First-principles data

low-density a-InGaZnO₄ (ρ = 5.53 g/cm³), O atom (bonded to 1 In, 1 Ga and 1 Zn; to 1 In and 2 Ga without the defect; 2.25 Å from the defect) at an O vacancy (charge +2; the missing O was bonded to 1 Ga and 2 Zn; nearest metals Zn at 2.3 Å, Ga at 2.3 Å, Ga at 3.0 Å, Zn at 3.2 Å and Ga at 3.8 Å) by HSE06 on r2SCAN geometries (remark: such values missed their lab check; a learned potential made the glass; includes a lasting rearrangement of the glass) => ¹⁷O quadrupolar coupling constant C_Q 5.59 MHz
AlCl₃ adsorbed on TiN(111) terminated by a complete O layer on the sites of the next N layer, coverage 1.08 × 10¹⁴ cm⁻², molecular state by rev-vdW-DF2 (remark: an idealized termination; a bond of the surface opens) => min. d(Cl–Ti), adsorbate Cl to surface Ti 2.35 Å
the gas-phase reaction Sn(iPr)(NMe2)3 + H2O → Sn(NMe2)3(OH) + C3H8 by ωB97M(2)//PBE0-D3(BJ) (remark: not checked against measurements; the barrier from the reactants' complex may be much higher) => one-step activation enthalpy at 298 K relative to the separated reactants 142.7 kJ/mol
polar orthorhombic (Pca21) Hf0.5Zr0.5O2 with Sc on 6.25% of the cation sites and compensating vacancies on 1.56% of the O sites, (001) film at +2% biaxial strain, one quasi-random Hf15Zr15Sc2O63 cell by r2SCAN+rVV10 => crystal density 7.746 g/cc, ω_eff of the polar phonons 287 cm⁻¹
Si_3≡Si• centre near the interface of SiO₂ on Si₀.₇₅Ge₀.₂₅(001) strained to Si, 0.8 Å into the Si0.75Ge0.25 from interface 2, total charge 0, reaction: Si• + HF → Si-F + H by r2SCAN+rVV10 + transition-state theory with a kT/h prefactor (remark: one path at one site in one model; the released atom ends up bonded, not free; the products have a lower arrangement; not checked against measurements) => zero-point-corrected log10 of the reverse reaction rate in s⁻¹ at 125 °C -3.7, zero-point-corrected log10 of the reverse reaction rate in s⁻¹ at 400 °C 3.3
ferroelectric Pca2_1 Hf₀.₅Zr₀.₅O₂(001) film sandwiched between W(110) electrodes under short-circuit conditions, 8 cation planes thick, ordered alloy, bcc W strained to fit the film, abrupt single-domain model, polarization counted from cubic fluorite, with W in place of all the outermost cations and 1 O added for each outermost cation at its top interface, polarized away from the top interface by RPBE on r2SCAN+rVV10 geometries (remark: the same calculation in HSE06 missed its lab check; the film became distorted at an interface) => φ_Bn at the interface where P points from the electrode into the film 2.04 eV, n-type Schottky barrier with polarisation pointing towards the interface 1.80 eV, hole Schottky barrier height with polarization pointing away from the interface 2.16 eV, hole barrier Φ_h at the interface with positive bound polarization charge 2.39 eV
Mo at the coincidence interface of Ru(0001) with β-Si3N4(0001), one solute atom per 1.58 nm², matched at 25:3 surface cells, rotated by 30°, Si3N4 strained by 2.6% and 2.6% by RPBE (remark: not checked against measurements; an idealized interface, with no sites tried inside the Si3N4) => segregation energy at the most stable site, relative to a substitutional site in bulk Ru (negative = favorable segregation) -0.47 eV
vitreous Hf₂Si₂O₅N₂, reaction Hf-O + H2O → Hf-OH + H-O of one molecule with one Hf-O bond, one bond chosen for a low-lying TS, d(Hf–O) = 2.21 Å, ∠Hf–O–Hf = 99° and 137° from this bond, 6 O on the attacked Hf, 3 Hf on the leaving O by r2SCAN on r2SCAN+rVV10 geometries (remark: barely checked against measurements; a learned potential made the glass; other bonds change too; probably about 0.2 eV too low, to judge by coupled cluster on molecules; the search is unsure in glasses with a metal; the attacked bond doesn't fully break) => energy of the transition state with respect to the separated reactants (free molecule and glass) -0.76 eV, barrier to reaction from the molecule's energetically most favourable state beside the bond 0.79 eV
surface reaction HCOOH_ads → HCO_ads + OH_ads on Mo(110) with an O precoverage of 10.7 × 10¹⁴ atoms/cm², 1.12 nm² surface supercell by r2SCAN+rVV10//rev-vdW-DF2 (remark: the same calculation in rev-vdW-DF2 missed its lab check on clean surfaces' barriers; the layer has a lower arrangement that the search missed; the barrier may be far too high, as the path may not begin at the reactant's lowest pose; counts from the reactant's rearranged layer; the top may be too high, as its layer is in a higher form than the reactant's; any barrier to entering the layer is left out) => transition-state energy relative to the gas-phase reactant -0.51 eV
one added water molecule (whole or as two hydroxyls) in amorphous Ga-Zn oxide (Ga:Zn = 5:1), at a site beside a void where it rests at charge 0 as two hydroxyls, with O bonded to Ga at 1.93 Å, Ga at 2.10 Å, and O bonded to Ga at 1.90 Å, Ga at 1.97 Å by DD-PBE0 (remark: a learned potential made the glass; not checked against measurements, and a related check on crystals missed; one site in one model) => total energy of the two-hydroxyl configuration minus that of the molecular configuration -0.03 eV
bare Ru(0001), reaction MoCl5 → MoCl5* (between the inhibitors) at a full inhibitor layer of butanethiol (bound by BuSH → C4H9S* + ½ H2; 5.7 per nm²), less one molecule per cell,, 1.57 nm² cell by optB88-vdW//r2SCAN+rVV10 (remark: not checked against measurements; the adsorbed precursor is ionized, so this holds only at about one per cell; the inhibitors move aside, over an unknown barrier; the top may be a constrained point on the way into the layer) => transition-state energy relative to the adsorbed state 0.35 eV
4H-silicon carbide (No. 186), Ru in an interstitial position (Ruᵢ) by r2SCAN with HSE06 band edges (remark: a lower state may be missing; a charge may not be stable) => ZPL (h⁺ capture at q = +1) 2.19 eV, relaxation energy for hole capture in charge state +1 0.28 eV, mean energy of the phonons coupled to hole capture by a centre of charge +1 93 meV, lower bound on the electron–phonon coupling strength (Huang–Rhys S) for hole capture at defect charge +1 3.0, classical energy barrier for hole capture by multiphonon emission at charge +1 3.33 eV, emission FWHM at 300 K for hole capture in charge state +1 0.39 eV
the reaction CH3CH(CH3)OH* → CH3CH(CH2)OH* + H* on W(110) by RPBE//rev-vdW-DF2 => activation energy from the adsorbed reactant 0.90 eV, transition-state energy relative to the gas-phase reactant 0.65 eV
the reaction Co(iPr-amd)* → Co* + iPr-amd* on Al/Co-terminated CoAl(110), iPr-amd: N,N'-diisopropylacetamidinate by harmonic transition-state theory on optB88-vdW//rev-vdW-DF2 (remark: the same calculation in rev-vdW-DF2 missed its lab check on barriers; the program warned about an electronic state) => log10 k_fwd (s⁻¹) at 200 °C 8.0, log10 k_fwd (s⁻¹) at 300 °C 8.9, log10 k_fwd (s⁻¹) at 400 °C 9.5, common logarithm of the rate constant of the back reaction in s⁻¹ per site, at 300 °C and unit coverages 10.3
hydroxyl-terminated α-Al₂O₃(0001), 15.3 bridging OH per nm², reaction O-H* + Al(OiPr)3 → O-Al(OiPr)2* + iPrOH (first ligand exchange), surface cell area 1.37 nm² by ωB97M-V//r2SCAN+rVV10 (remark: not checked against measurements; other bonds change too) => overall reaction energy, from separated reactants to separated products -1.63 eV
amorphous In-Ga-Zn-O (In:Ga:Zn = 4:2:3), O atom (neighbours Ga at 1.81 Å (which has 4 O), Ga at 1.85 Å (4 O), Zn at 2.13 Å (4 O), In at 2.35 Å (6 O); 3.1 Å from the defect) at an O vacancy (charge +2; the missing O was bonded to 1 In, 1 Ga and 2 Zn; nearest metals Zn at 2.3 Å, Zn at 2.3 Å, Ga at 2.9 Å, Ga at 3.2 Å and In at 3.7 Å) by LAK on r2SCAN geometries (remark: such values missed their lab check; a learned potential made the glass; includes a lasting rearrangement of the glass) => ¹⁷O quadrupolar coupling constant C_Q -3.12 MHz, quadrupolar asymmetry parameter η_Q 0.20